DFT results

Rb3K3TeS2Se3 (R3), uniaxial [1-100] strain of +1.5%, laterally clamped by HSE06 hybrid DFT (remark: without LO-TO splitting) → top zone-centre optical mode 372 1/cm
Cd4Zn4S5Se3 (P3m1) by DFT (PBEsol) (remark: without LO-TO splitting) → top zone-centre optical mode 331 1/cm
ReRu2 (P63/mmc) by PET-OMat-S (machine-learned potential) (remark: without LO-TO splitting) → top zone-centre optical mode 224 1/cm
Ag4SnSb (P4/mmm), +1.5% biaxial strain parallel to (110) by DFT (PBEsol) (remark: without LO-TO splitting) → top zone-centre optical mode 138 1/cm
LuInN2 (I41/amd) by r2SCAN meta-GGA (remark: without LO-TO splitting) → top zone-centre optical mode 512 1/cm
HfZr2SiO8 (P-42m), lattice fixed to that of HfZr2TiO8 by DFT (PBEsol) (remark: without LO-TO splitting) → top zone-centre optical mode 780 1/cm
TiTaMnPt (F-43m) by DFT (PBEsol) (remark: without LO-TO splitting) → top zone-centre optical mode 235 1/cm
Th3Te3H3IBr2 (Cm) by r2SCAN+D3(BJ) (remark: without LO-TO splitting) → top zone-centre optical mode 1022 1/cm
BaSrZn4In2Ga2 (Amm2) by DFT (PBEsol) (remark: without LO-TO splitting) → top zone-centre optical mode 191 1/cm
SrCuAgGeS3Se (P1), at 4 GPa by HSE06 hybrid DFT (remark: without LO-TO splitting) → top zone-centre optical mode 424 1/cm
MgBe2Se3 (Cc) by DFT (PBEsol) (remark: without LO-TO splitting) → top zone-centre optical mode 516 1/cm
V5Al (Cmmm) by r2SCAN meta-GGA (remark: without LO-TO splitting) → top zone-centre optical mode 393 1/cm